rev-vdW-DF2 predicts that acac* on Al-terminated Ni2Al3(10-11) (1.21 nm² cell, acac: acetylacetonate) (remark: not checked against measurements; the surface itself rearranges; a forced packing, past saturation) has a mean formation energy per adsorbate (5.0 per nm², against CH4(g), H2O(g) and H2(g)) of 4.30 eV.
rev-vdW-DF2 predicts that an adlayer of CuCp on Al/Cu-terminated η2-CuAl(001) (axes b < c < a) (1.48 nm² cell) (remark: not checked against measurements) has a mean formation energy per adsorbate (0.7 per nm², against Cu(s), CH4(g) and H2(g)) of 5.29 eV, a mean formation energy per adsorbate (1.4 per nm², against Cu(s), CH4(g) and H2(g)) of 5.21 eV, a mean formation energy per adsorbate (2.0 per nm², against Cu(s), CH4(g) and H2(g)) of 5.27 eV, a mean formation energy per adsorbate (2.7 per nm², against Cu(s), CH4(g) and H2(g)) of 5.26 eV, a mean formation energy per adsorbate (3.4 per nm², against Cu(s), CH4(g) and H2(g)) of 5.42 eV and a mean formation energy per adsorbate (4.1 per nm², against Cu(s), CH4(g) and H2(g)) of 5.56 eV.
optB88-vdW//rev-vdW-DF2 predicts that an adlayer of Al(CH3) on Al/Cu-terminated θ-CuAl2(101) (1.41 nm² cell) (remark: not checked against measurements; at best metastable in rev-vdW-DF2) has a mean formation energy per adsorbate (11.4 per nm², against Al(s), CH4(g) and H2(g)) of 0.54 eV.
RPBE//rev-vdW-DF2 predicts that CH3C overlayer on Rh(100) (1.16 nm² of surface per periodic cell) (remark: a forced packing, past saturation) has a mean formation energy per adsorbate (11.2 per nm², against CH4(g) and H2(g)) of 2.82 eV and a mean formation energy per adsorbate (12.0 per nm², against CH4(g) and H2(g)) of 3.20 eV.